First-principles data

crystal; case; method; remark; result
surface-hydroxylated m-ZrO2(-111) (4.5 OH_br/nm²); "Hf atom (in C9H24HfN3; bonded to 3 N, and to 2 O of the surface) of the adsorbed product of the step O-H* + Hf(NEtMe)4 → O-Hf(NEtMe)3* + HNEtMe, adsorption density 0.75 nm⁻²"; r2SCAN+rVV10; the product may have lower forms; "shortest Hf-N bond distance 2.07 Å; longest Hf–N bond 2.20 Å; d_min(Hf_ads–O_surf) 1.90 Å; d_max(Hf–O_surf) 2.19 Å; height relative to the topmost heavy atom of the surface before adsorption 1.2 Å"
surface-hydroxylated m-HfO2(-111) (2.3 OH_t and 2.3 OH_br per nm²); "Hf atom (in C9H17HfN2O3; bonded to 2 N and 3 C, and to 2 O of the surface) of the adsorbed product of the step O-Hf(C5H5)(NMe2)2* + O3 → O-Hf(NMe2)2(C5H5O3)* (earlier: HfCp(NMe2)3 binds at O-H and loses NMe2 as HNMe2), adsorption density 0.76 nm⁻²"; r2SCAN+rVV10; the product may have lower forms; "shortest Hf-N bond distance 2.20 Å; longest Hf–N bond 2.24 Å; shortest Hf-C bond distance 2.43 Å; longest Hf–C bond 2.66 Å; d_min(Hf_ads–O_surf) 1.90 Å; d_max(Hf–O_surf) 2.16 Å"
Si3N4(0001) (β phase, NH2: 6.0 nm⁻², NH: 6.0 nm⁻²); "Hf atom (in C6H18HfN3; bonded to 3 N, and to 2 N of the surface) of the adsorbed product of the step N-H* + HfCp(NMe2)3 → N-Hf(NMe2)3* + CpH, adsorption density 0.67 nm⁻²"; r2SCAN+rVV10; the product may have lower forms; "shortest Hf-N bond distance 2.06 Å; longest Hf–N bond 2.12 Å; d_min(Hf_ads–N_surf) 2.12 Å; d_max(Hf–N_surf) 2.62 Å; height relative to the topmost heavy atom of the surface before adsorption 1.6 Å"
hydroxylated α-cristobalite SiO2(101) (single silanols, 4.9 OH/nm²); "Hf atom (in Cl2H3HfN2; bonded to 2 N and 2 Cl, and to 2 O of the surface) of the adsorbed product of the step O-HfCl3* + N2H4 → O-HfCl2(NHNH2)* + HCl (earlier: HfCl4 binds at O-H and loses Cl as HCl), adsorption density 0.61 nm⁻²"; r2SCAN+rVV10; the product may have lower forms; "shortest Hf-N bond distance 2.07 Å; longest Hf–N bond 2.28 Å; shortest Hf-Cl bond distance 2.35 Å; longest Hf–Cl bond 2.42 Å; d_min(Hf_ads–O_surf) 1.95 Å; d_max(Hf–O_surf) 2.39 Å"